Calculated properties

manganese monosilicide (Pm-3m, No. 221) was studied in r2SCAN, where its elastic stiffness constant C$_{44}$ equals 150.3 GPa, its Voigt-Reuss-Hill Poisson ratio ν$_{VRH}$ equals 0.286, its longitudinal sound speed in the polycrystalline material equals 8.066 km/s, its polycrystalline transverse sound velocity equals 4.415 km/s and its θ$_D$ from elastic constants equals 667.6 K. In experiments on MnSi (B20, P213), the Debye temperature is 534 K (polycrystal, calorimetric, zero field, 2-18 K fit including magnetic spin-wave term, relaxation calorimetry). SnIn$_2$Pd$_6$Sb (P-6m2, No. 187) was studied in PET-OMat-S (machine-learned potential), where its elastic stiffness constant C$_{44}$ equals 20.75 GPa, its Voigt-Reuss-Hill Poisson ratio ν$_{VRH}$ equals 0.414, its longitudinal sound speed in the polycrystalline material equals 3.811 km/s, its polycrystalline transverse sound velocity equals 1.460 km/s and its θ$_D$ from elastic constants equals 183.4 K. Within PET-OMat-S (machine-learned potential), Cd$_4$SSe$_3$ (P3m1, No. 156) is found to have an elastic stiffness constant C$_{44}$ of 13.88 GPa, a Voigt-Reuss-Hill Poisson ratio ν$_{VRH}$ of 0.350, a longitudinal sound speed in the polycrystalline material of 3.620 km/s, a polycrystalline transverse sound velocity of 1.740 km/s and a θ$_D$ from elastic constants of 189.7 K. Li$_2$Ni$_9$Fe (P4/mmm, No. 123) was studied in PET-OMat-S (machine-learned potential), where its elastic stiffness constant C$_{44}$ equals 113.2 GPa, its Voigt-Reuss-Hill Poisson ratio ν$_{VRH}$ equals 0.295, its longitudinal sound speed in the polycrystalline material equals 5.654 km/s, its polycrystalline transverse sound velocity equals 3.046 km/s and its θ$_D$ from elastic constants equals 457.6 K. Within PBEsol, CdHg2ZnTe4 (P-4m2) is found to have an elastic stiffness constant C$_{44}$ of 21.73 GPa, a Voigt-Reuss-Hill Poisson ratio ν$_{VRH}$ of 0.340, a longitudinal sound speed in the polycrystalline material of 3.042 km/s, a polycrystalline transverse sound velocity of 1.497 km/s and a θ$_D$ from elastic constants of 156.5 K. Within PET-OMat-S (machine-learned potential), Fe$_3$Mn (R-3m, No. 166) is found to have an elastic stiffness constant C$_{44}$ of 73.19 GPa, a Voigt-Reuss-Hill Poisson ratio ν$_{VRH}$ of 0.292, a longitudinal sound speed in the polycrystalline material of 5.821 km/s, a polycrystalline transverse sound velocity of 3.155 km/s and a θ$_D$ from elastic constants of 468.6 K. La4O3 (I4/mmm) was studied in MACE-MPA-0 (machine-learned potential), where its elastic stiffness constant C$_{44}$ equals 48.17 GPa, its Voigt-Reuss-Hill Poisson ratio ν$_{VRH}$ equals 0.305, its longitudinal sound speed in the polycrystalline material equals 4.838 km/s, its polycrystalline transverse sound velocity equals 2.561 km/s and its θ$_D$ from elastic constants equals 318.4 K. Pt$_3$Co$_4$Mn$_3$ (P3m1, No. 156) was studied in MACE-MPA-0 (machine-learned potential), where its elastic stiffness constant C$_{44}$ equals 54.35 GPa, its Voigt-Reuss-Hill Poisson ratio ν$_{VRH}$ equals 0.289, its longitudinal sound speed in the polycrystalline material equals 4.582 km/s, its polycrystalline transverse sound velocity equals 2.496 km/s and its θ$_D$ from elastic constants equals 352.9 K. Within PET-OMat-S (machine-learned potential), TiNi2Si3 (I4/mmm) is found to have an elastic stiffness constant C$_{44}$ of 82.04 GPa, a Voigt-Reuss-Hill Poisson ratio ν$_{VRH}$ of 0.285, a longitudinal sound speed in the polycrystalline material of 7.052 km/s, a polycrystalline transverse sound velocity of 3.869 km/s and a θ$_D$ from elastic constants of 538.7 K. Ti2SiMoC4 (P3m1) was studied in MACE-MPA-0 (machine-learned potential), where its elastic stiffness constant C$_{44}$ equals 52.62 GPa, its Voigt-Reuss-Hill Poisson ratio ν$_{VRH}$ equals 0.331, its longitudinal sound speed in the polycrystalline material equals 7.554 km/s, its polycrystalline transverse sound velocity equals 3.800 km/s and its θ$_D$ from elastic constants equals 548.0 K. Al$_3$In$_2$AsSb$_4$ (R3m, No. 160) was studied in PBEsol, where its elastic stiffness constant C$_{44}$ equals 23.02 GPa, its Voigt-Reuss-Hill Poisson ratio ν$_{VRH}$ equals 0.284, its estimated Vickers hardness (empirical correlation) equals 3.911 GPa, its longitudinal sound speed in the polycrystalline material equals 4.214 km/s, its polycrystalline transverse sound velocity equals 2.314 km/s and its θ$_D$ from elastic constants equals 247.3 K. NiPu$_2$ (P-62m, No. 189) was studied in PET-OMat-S (machine-learned potential) (remark: not the ground state), where its elastic stiffness constant C$_{44}$ equals 11.04 GPa, its Voigt-Reuss-Hill Poisson ratio ν$_{VRH}$ equals 0.436, its longitudinal sound speed in the polycrystalline material equals 2.156 km/s, its polycrystalline transverse sound velocity equals 0.724 km/s and its θ$_D$ from elastic constants equals 88.42 K.